Computed values

Calculations on HF-induced Ge-H cleavage in GeH(GeH$_3$)$_2$-H (Ge cluster model, aqueous) (no further explicit waters, etchant at 1 mol/L, direct path with no adduct) with DLPNO-CCSD(T)/CBS//B3LYP-D4 plus ωB97M-V/SMD solvation (remark: this method missed its lab check; the change with temperature is unreliable; ωB97M-V's barriers for Ge and SiGe are far above those from measured etch rates) yield a log10 of the Eyring rate per bond in s⁻¹ (80 °C, 1 mol/L of etchant) of -15.8. Calculations on hydrolysis of the Si–O bond in the SiO$_2$ cluster model Si(OSiH$_3$)(OH)F-OSiH$_3$ by H2O in aqueous solution (3 further explicit waters, in pure water, associative path) with r2SCAN-D4/SMD//B3LYP-D4 (remark: this method missed its lab check; the change with temperature is unreliable) yield a log10 of the Eyring rate per bond in s⁻¹ (80 °C, in pure water) of 4.1 and a log10 of the Eyring rate per bond in s⁻¹ (160 °C, in pure water) of 4.1. Calculations on the aqueous cleavage of the Ge-O bond of GeF3-OSiH3 (a cluster model of SiGe's oxide) by H2O2 (keeping its O-O bond) (3 further explicit waters, etchant at 1 mol/L, associative path) with LC-ωPBE-D3(BJ)/SMD//B3LYP-D4 (remark: this method missed its lab check; the change with temperature is unreliable) yield a log10 of the Eyring rate per bond in s⁻¹ (80 °C, 1 mol/L of etchant) of 5.3. Calculations on the aqueous cleavage of the Zn-O bond of Zn(OH)(H2O)2-OZn(OH)(H2O)2 (a cluster model of an oxide of In, Ga, Zn or Sn, such as IGZO or ITO) by acid hydrolysis with H3O⁺ (3 further explicit waters, etchant at 1 mol/L, hydrolysis) with r2SCAN-D4/SMD//B3LYP-D4 (remark: this method missed its lab check; the change with temperature is unreliable; a structure keeps a stray imaginary mode; the metal has fewer neighbors than in many solids, so may react far more easily than its film; the metal may hold too few waters; ωB97M-V's barriers on metals are below measured ones; forms with a further bridge, which can be much lower, were left out) yield a log10 of the Eyring rate per bond in s⁻¹ (80 °C, 1 mol/L of etchant) of 9.3 and a log10 of the Eyring rate per bond in s⁻¹ (160 °C, 1 mol/L of etchant) of 9.9. Calculations on Si–Ge bond oxidation in SiH$_2$(OH)-Ge(GeH$_3$)$_3$ (SiGe cluster model) by aqueous H$_2$O$_2$ (3 further explicit waters, etchant at 1 mol/L, multistep oxidation) with PBE0-D3(BJ)/SMD//B3LYP-D4 (remark: this method missed its lab check; the change with temperature is unreliable; ωB97M-V's barriers for Ge and SiGe are far above those from measured etch rates) yield a log10 of the Eyring rate per bond in s⁻¹ (80 °C, 1 mol/L of etchant) of -0.2. With ωB97M-V/C-PCM//B3LYP-D4, we obtain for aqueous Si-C hydrolysis of low-k OSG (cluster model SiF$_3$-CH$_3$) (2 further explicit waters, in pure water, associative path) (remark: this method missed its lab check; the change with temperature is unreliable) a log10 of the Eyring rate per bond in s⁻¹ (80 °C, in pure water) of -12.7 and a log10 of the Eyring rate per bond in s⁻¹ (160 °C, in pure water) of -9.7. With r2SCAN-D4/SMD//B3LYP-D4, we obtain for the aqueous cleavage of the Si-O bond of Si(OH)3-OH by F⁻ with NH4⁺ (3 further explicit waters, etchant at 1 mol/L, its parts already together, associative path) (remark: this method missed its lab check; the change with temperature is unreliable) a log10 of the Eyring rate per bond in s⁻¹ (80 °C, 1 mol/L of preassociated etchant) of 4.0. With r2SCAN-D4/SMD//B3LYP-D4, we obtain for the aqueous cleavage of the Si-H bond of Si(OH)F2-H by HF (3 further explicit waters, etchant at 1 mol/L, associative path) (remark: this method missed its lab check; the change with temperature is unreliable) a log10 of the Eyring rate per bond in s⁻¹ (80 °C, 1 mol/L of etchant) of 5.3. With ωB97M-V/C-PCM//B3LYP-D4, we obtain for the aqueous cleavage of the Si-H bond of SiH(SiH3)2-H (a cluster model of silicon) by HF with acetic acid (3 further explicit waters, etchant at 1 mol/L, its parts already together, associative path) (remark: this method missed its lab check; the change with temperature is unreliable) a log10 of the Eyring rate per bond in s⁻¹ (80 °C, 1 mol/L of preassociated etchant) of -3.8. With ωB97M-V/C-PCM//B3LYP-D4, we obtain for the combined attack of HF(aq) and H$_3$O⁺(aq) that cleaves the Si–N bond in silicon nitride modeled as the cluster SiH(OH)$_2$-NHSiH$_3$ (3 further explicit waters, etchant at 1 mol/L, its parts already together, associative path) (remark: this method missed its lab check; the change with temperature is unreliable; ωB97M-V's Si-N barriers are far below those from measured etch rates) a log10 of the Eyring rate per bond in s⁻¹ (80 °C, 1 mol/L of preassociated etchant) of 8.2. Calculations on aqueous-phase scission of the silicon–oxygen bond in SiF$_3$-OSi(OH)$_2$F (a molecular model for SiO$_2$) by HF (3 further explicit waters, etchant at 1 mol/L, associative path) with ωB97M-V/C-PCM//B3LYP-D4 (remark: this method missed its lab check; the change with temperature is unreliable) yield a log10 of the Eyring rate per bond in s⁻¹ (80 °C, 1 mol/L of etchant) of 6.6. With ωB97M-V/C-PCM//B3LYP-D4, we obtain for the aqueous cleavage of the Si-O bond of Si(OH)3-OSiH3 (a cluster model of SiO2) by water (helped by NH4⁺) (3 further explicit waters, etchant at 1 mol/L, associative path) (remark: this method missed its lab check; the change with temperature is unreliable) a log10 of the Eyring rate per bond in s⁻¹ (80 °C, 1 mol/L of etchant) of -3.4. Calculations on Si-Si scission by H$_2$F$_3$⁻(aq) (Si model cluster: Si(SiH$_3$)F$_2$-SiH$_3$) (3 further explicit waters, etchant at 1 mol/L, associative path) with r2SCAN-D4/SMD//B3LYP-D4 (remark: this method missed its lab check; the change with temperature is unreliable; rough, as its top isn't a saddle) yield a log10 of the Eyring rate per bond in s⁻¹ (80 °C, 1 mol/L of etchant) of 2.7. With LC-ωPBE-D3(BJ)/SMD//B3LYP-D4, we obtain for the aqueous cleavage of the Si-Si bond of Si(OH)2-Si on an edge of a ten-atom cage cut from silicon and capped with H, as on a (100) face (a cluster model of silicon) by water (3 further explicit waters, in pure water, direct path with no adduct) (remark: this method missed its lab check; the change with temperature is unreliable) a log10 of the Eyring rate per bond in s⁻¹ (80 °C, in pure water) of -0.6 and a log10 of the Eyring rate per bond in s⁻¹ (160 °C, in pure water) of 0.3. With PBE0-D3(BJ)/SMD//B3LYP-D4, we obtain for H$_2$SO$_4$-mediated Sn–O bond scission in aqueous Sn(CH$_3$)(OH)$_2$-OSn(OH)$_2$CH$_3$ (a molecular model of a tin-oxo photoresist) (3 further explicit waters, etchant at 1 mol/L, its parts already together, a path on which the metal first binds the new group) (remark: this method missed its lab check; the change with temperature is unreliable; the metal has fewer neighbors than in many solids, so may react far more easily than its film; the metal may hold too few waters; ωB97M-V's barriers on metals are below measured ones; forms with a further bridge, which can be much lower, were left out) a log10 of the Eyring rate per bond in s⁻¹ (80 °C, 1 mol/L of preassociated etchant) of 9.0 and a log10 of the Eyring rate per bond in s⁻¹ (160 °C, 1 mol/L of preassociated etchant) of 9.6. With PBE0-D3(BJ)/SMD//B3LYP-D4, we obtain for the aqueous cleavage of the Si-O bond of Si(CH3)3-OSi(OH)3 (a cluster model of a silylated oxide or low-k film) by water (helped by F⁻) (3 further explicit waters, etchant at 1 mol/L, direct path with no adduct) (remark: this method missed its lab check; the change with temperature is unreliable) a log10 of the Eyring rate per bond in s⁻¹ (80 °C, 1 mol/L of etchant) of -5.9. Calculations on the attack by water, facilitated by aqueous H$_2$PO$_4$⁻, that cleaves the Si–N linkage of a Si(NHSiH$_3$)$_2$(NH$_2$)-NH$_2$ cluster representing silicon nitride (3 further explicit waters, etchant at 1 mol/L, associative path) with PBE0-D3(BJ)/SMD//B3LYP-D4 (remark: this method missed its lab check; the change with temperature is unreliable; ωB97M-V's Si-N barriers are far below those from measured etch rates) yield a log10 of the Eyring rate per bond in s⁻¹ (80 °C, 1 mol/L of etchant) of 4.1 and a log10 of the Eyring rate per bond in s⁻¹ (160 °C, 1 mol/L of etchant) of 5.5. Calculations on Si–O bond cleavage in Si(OH)F$_2$-OSiH$_3$ (a cluster model of SiO$_2$) by HF$_2$⁻ in aqueous solution (4 further explicit waters, etchant at 1 mol/L, associative path) with ωB97M-V/C-PCM//B3LYP-D4 (remark: this method missed its lab check; the change with temperature is unreliable) yield a log10 of the Eyring rate per bond in s⁻¹ (80 °C, 1 mol/L of etchant) of 6.7. With PBE0-D3(BJ)/SMD//B3LYP-D4, we obtain for aqueous Si-N acid hydrolysis of Si(NH$_2$)$_2$F-NHSiH$_3$ (SiN cluster model) with H$_3$O⁺ (no further explicit waters, etchant at 1 mol/L, associative path) (remark: this method missed its lab check; the change with temperature is unreliable; probably overstates the barrier, as another protonated group would leave first; a lower path may exist; with so few waters the separated reactants lie too high, so the etchant seems too reactive; ωB97M-V's Si-N barriers are far below those from measured etch rates) a log10 of the Eyring rate per bond in s⁻¹ (80 °C, 1 mol/L of etchant) of -5.3 and a log10 of the Eyring rate per bond in s⁻¹ (160 °C, 1 mol/L of etchant) of -1.9. Calculations on the aqueous cleavage of the Si-H bond of Si(OSiH3)(SiH3)2-H (a cluster model of silicon's native oxide) by HF2⁻ (3 further explicit waters, etchant at 1 mol/L, associative path) with ωB97M-V/C-PCM//B3LYP-D4 (remark: this method missed its lab check; the change with temperature is unreliable; rough, as its top isn't a saddle) yield a log10 of the Eyring rate per bond in s⁻¹ (80 °C, 1 mol/L of etchant) of -2.2. With LC-ωPBE-D3(BJ)/SMD//B3LYP-D4, we obtain for the aqueous oxidation of the Ge-Ge bond of GeH(GeH3)F-GeH3 (a cluster model of germanium) by HO2⁻ (3 further explicit waters, etchant at 1 mol/L, multistep oxidation) (remark: this method missed its lab check; the change with temperature is unreliable; ωB97M-V's barriers for Ge and SiGe are far above those from measured etch rates) a log10 of the Eyring rate per bond in s⁻¹ (80 °C, 1 mol/L of etchant) of -3.9. Calculations on the aqueous cleavage of the Si-Si bond of Si(OSiH3)2(SiH3)-SiH3 (a cluster model of silicon under its native oxide) by water (3 further explicit waters, in pure water, direct path with no adduct) with PBE0-D3(BJ)/SMD//B3LYP-D4 (remark: this method missed its lab check; the change with temperature is unreliable) yield a log10 of the Eyring rate per bond in s⁻¹ (80 °C, in pure water) of -1.8 and a log10 of the Eyring rate per bond in s⁻¹ (160 °C, in pure water) of -0.6. With PBE0-D3(BJ)/SMD//B3LYP-D4, we obtain for Si–Ge bond cleavage in SiH(OH)$_2$-GeH$_3$ (a cluster model of SiGe) by OH⁻ in aqueous solution (3 further explicit waters, etchant at 1 mol/L, associative path) (remark: this method missed its lab check; the change with temperature is unreliable; ωB97M-V's barriers for Ge and SiGe are far above those from measured etch rates) a log10 of the Eyring rate per bond in s⁻¹ (80 °C, 1 mol/L of etchant) of 5.3. With r2SCAN-D4/SMD//B3LYP-D4, we obtain for aqueous-phase scission of the titanium–oxygen bond in Ti(OH)$_2$F-OTi(OH)$_3$ (a molecular model for TiO$_2$) by HCl (3 further explicit waters, etchant at 1 mol/L, its parts already together, a path on which the metal first binds the new group) (remark: this method missed its lab check; the change with temperature is unreliable; the metal has fewer neighbors than in many solids, so may react far more easily than its film; the metal may hold too few waters; ωB97M-V's barriers on metals are below measured ones; forms with a further bridge, which can be much lower, were left out) a log10 of the Eyring rate per bond in s⁻¹ (80 °C, 1 mol/L of preassociated etchant) of 7.6.